Computed values

Within r2SCAN, the Ni_Rh defect in rhodium silicide (Pnma) (rich limits from the elemental reference phases or the onset of spontaneous vacancy formation, neglecting secondary compound phases) (remark: not checked against measurements) is found to have a Ni impurity formation energy in the Rh-rich limit, referenced to bulk Ni of 0.81 eV and a Ni impurity formation energy in the Si-rich limit, referenced to bulk Ni of -0.89 eV.

Rhodium diffusing interstitially in iridium monosilicide (Pnma) (short axis b, intermediate axis a, long axis c) was studied in r2SCAN (remark: not checked against measurements), where its energy barrier for migration parallel to [010] equals 1.61 eV, its migration barrier in all three dimensions equals 2.45 eV, its highest saddle-point energy along the Rh diffusion path relative to bulk Rh equals 3.42 eV, its true interstitial energy above the ground-state configuration on a host lattice site equals 0.03 eV and its interstitial migration energy Em along a path that never takes a substitutional site equals 2.11 eV.

An O atom (bonded to 3 Ga; to 1 In and 3 Ga without the defect; 2.89 Å from the defect) at an O vacancy (charge 0; the missing O was bonded to 3 Ga; nearest metals Ga at 1.5 Å, Ga at 1.6 Å, Ga at 2.1 Å, Ga at 3.3 Å and Ga at 3.4 Å) in amorphous indium-gallium oxide (1:5 In:Ga) was studied in HSE06 on r²SCAN geometries (remark: such values missed their lab check; a learned potential made the glass), where its oxygen-17 quadrupolar coupling C_Q equals 3.08 MHz.

Within r²SCAN+rVV10, an antipolar o-Hf0.5Zr0.5O2 (001) film (Pbca, freestanding, 6 cation layers thick) (indexing basis (a, b, c) = (10.0, 5.2, 5.1) Å, interleaved Hf and Zr planes, ε∥ = +1.5% (biaxial), both faces bare) (remark: this method missed its lab check; it may have no barrier to the lower form; only metastable) is found to have a percent change in the distance between cation planes 1 and 2 with respect to the bulk (counting inward from each surface and averaging the two) of 0.5 %, a percent change in the distance between cation planes 2 and 3 with respect to the bulk (counting inward from each surface and averaging the two) of 1.1 % and a percent change in the distance between cation planes 3 and 4 with respect to the bulk (counting inward from each surface and averaging the two) of 0.8 %.